low-density a-InGaZnO₄ model with ρ = 4.75 g·cm⁻³, Zn atom (bonded to 4 O; 2.81 Å from the defect) at an O vacancy holding two H (charge 0; as two H on metals; the missing O was bonded to 1 Ga and 2 Zn; nearest metals Ga at 1.8 Å, Zn at 2.0 Å, Zn at 2.8 Å, In at 2.9 Å and Ga at 3.7 Å) by LAK on r2SCAN geometries (remark: such values missed their lab check; a learned potential made the glass) → QCC C_Q for Zn-67 27.2 MHz